{"formula": "Y2Si3", "sg": "Imm2, #44", "xc": "DFT (r2SCAN)", "elastic constant C11 [GPa]": 169, "elastic constant C12 [GPa]": 69.5, "elastic constant C13 [GPa]": 50.5, "elastic constant C22 [GPa]": 127, "elastic constant C23 [GPa]": 30.9, "elastic constant C33 [GPa]": 157}
{"formula": "NaC3H2O3N3·H2O", "sg": "P-1", "xc": "r2SCAN+rVV10", "elastic constant C45 [GPa]": 1.0, "elastic constant C46 [GPa]": -8.4, "elastic constant C56 [GPa]": 0.3}
{"formula": "Ca3Rh8B6", "sg": "Fmmm", "xc": "DFT (r2SCAN)", "elastic constant C44 [GPa]": 87.1, "elastic constant C55 [GPa]": 89.3, "elastic constant C66 [GPa]": 85.5}
{"formula": "Al5CuFe4", "sg": "P4/mmm, #123", "xc": "DFT (r2SCAN)", "elastic constant C11 [GPa]": 183, "elastic constant C12 [GPa]": 88.0, "elastic constant C13 [GPa]": 82.7, "elastic constant C33 [GPa]": 231, "elastic constant C44 [GPa]": 119, "elastic constant C66 [GPa]": 143}
{"formula": "Cu4CaSr3O8", "sg": "Pmmm, #47", "xc": "DFT (r2SCAN)", "elastic constant C11 [GPa]": 182, "elastic constant C12 [GPa]": 46.4, "elastic constant C13 [GPa]": 45.1, "elastic constant C22 [GPa]": 279, "elastic constant C23 [GPa]": 136, "elastic constant C33 [GPa]": 283}
{"formula": "ZnTiSc2", "sg": "P4/mmm, #123", "xc": "DFT (r2SCAN)", "elastic constant C11 [GPa]": 130, "elastic constant C12 [GPa]": 30.8, "elastic constant C13 [GPa]": 62.3, "elastic constant C33 [GPa]": 103, "elastic constant C44 [GPa]": 72.8, "elastic constant C66 [GPa]": 41.4}
{"formula": "Ni3MnCa2As4", "sg": "P-4m2, #115", "xc": "DFT (r2SCAN)", "elastic constant C11 [GPa]": 149, "elastic constant C12 [GPa]": 60.3, "elastic constant C13 [GPa]": 74.1, "elastic constant C33 [GPa]": 155, "elastic constant C44 [GPa]": 51.1, "elastic constant C66 [GPa]": 33.6}
{"formula": "hcp copper", "xc": "DFT (r2SCAN)", "elastic constant C11 [GPa]": 244, "elastic constant C12 [GPa]": 144, "elastic constant C13 [GPa]": 100, "elastic constant C33 [GPa]": 287, "elastic constant C44 [GPa]": 46.0}